With LDA, we obtain for a (110)-oriented Cu$_2$HgSiSe$_2$Te$_2$ surface [No. 42] (14.8 Å slab) (remark: doubtful: it includes the strain energy of another functional's geometry) a surface formation energy of 0.74 J/m2.
Calculations on the (110) surface of ScHfZnIn [P4mm] (8.9 Å film) with MACE-MPA-0 (machine-learned potential) yield a surface formation energy of 1.28 J/m2.
With r2SCAN, we obtain for a (110)-oriented Y$_8$IrZn$_2$ surface [No. 12] (9.6 Å slab) a surface formation energy of 1.07 J/m2.
With r2SCAN+D3(BJ)-ATM, we obtain for the (111) surface of Sc6Sn2N [Fm-3m] (20.5 Å film) a surface formation energy of 1.35 J/m2.